Na3CeSc3Se8 in R-3m / HSE06 / calculated minimum direct band gap 2.00 eV / calculated band gap including spin-orbit coupling 1.73 eV / calculated lowest direct bandgap including spin-orbit interaction 1.84 eV
In2TiO5 in Pnma / GW (G₀W₀@r²SCAN) / calculated minimum direct band gap 3.83 eV / Z_VBM 0.75 / CBM quasiparticle weight Z 0.82 / calculated band gap including spin-orbit coupling 3.80 eV / calculated lowest direct bandgap including spin-orbit interaction 3.83 eV
Cs2Np2VSe6 in C2/m / HSE06 / calculated minimum direct band gap 1.45 eV
Rb2Pu2TiSe6 in C2/m / HSE06 / calculated minimum direct band gap 1.25 eV
Ba2ZrW2N6 in R-3m / HSE06 / calculated minimum direct band gap 2.32 eV / calculated band gap including spin-orbit coupling 1.76 eV / calculated lowest direct bandgap including spin-orbit interaction 2.30 eV
CaN2Br2 in C2/m / HSE06 / calculated minimum direct band gap 6.62 eV / calculated band gap including spin-orbit coupling 6.12 eV / calculated lowest direct bandgap including spin-orbit interaction 6.44 eV
NiTiMoO6 in P42nm / HSE06 / calculated minimum direct band gap 2.66 eV
CsRb2PbBr5 in Immm / r²SCAN+rVV10 / calculated minimum direct band gap 3.12 eV / calculated band gap including spin-orbit coupling 2.40 eV
Cs3PuO4(OH)2·3H2O in C2/c / HSE06 / calculated minimum direct band gap 3.83 eV
CoV2O6 in Amm2 / HSE06 / calculated minimum direct band gap 2.72 eV
PtIn6Ge2O9 in Fm-3m / HSE06 / calculated minimum direct band gap 2.64 eV / calculated band gap including spin-orbit coupling 2.48 eV / calculated lowest direct bandgap including spin-orbit interaction 2.57 eV
C14H10O2N2Cl2 in P-1 / r²SCAN+rVV10 / calculated minimum direct band gap 2.05 eV
CoFe2(PO4)3 in R-3c / HSE06 / calculated minimum direct band gap 1.80 eV
CsCaInBr6 in P312 / HSE06 / calculated minimum direct band gap 4.13 eV / calculated band gap including spin-orbit coupling 3.96 eV / calculated lowest direct bandgap including spin-orbit interaction 3.96 eV
NiMn3Cl8 in C222 / HSE06 / calculated minimum direct band gap 3.85 eV
Ca3GaSb3 in Cmce / HSE06 / calculated minimum direct band gap 0.38 eV / calculated band gap including spin-orbit coupling 0.16 eV / calculated lowest direct bandgap including spin-orbit interaction 0.16 eV
K2GeSe3 in C2/m / HSE06 / calculated minimum direct band gap 2.36 eV / calculated band gap including spin-orbit coupling 2.23 eV
Na3OsBr8 in C222 / HSE06 / calculated minimum direct band gap 0.34 eV
CsTmMnCl6 in P312 / HSE06 (remark: 4f levels left out) / calculated minimum direct band gap 5.65 eV
NaCrF4 in P21/c / HSE06 / calculated minimum direct band gap 5.08 eV
Cs2LaNpS4 in P-3m1 / HSE06 / calculated minimum direct band gap 1.55 eV
Fr4ZrSe4 in I-42m / r²SCAN+rVV10 / calculated minimum direct band gap 2.81 eV / calculated band gap including spin-orbit coupling 2.70 eV / calculated lowest direct bandgap including spin-orbit interaction 2.79 eV
CsSc(SO4)2 in P-3m1 / HSE06 / calculated minimum direct band gap 6.23 eV / calculated band gap including spin-orbit coupling 6.20 eV
Rb4BrClF2 in Imma / HSE06 / calculated minimum direct band gap 5.76 eV / calculated band gap including spin-orbit coupling 5.69 eV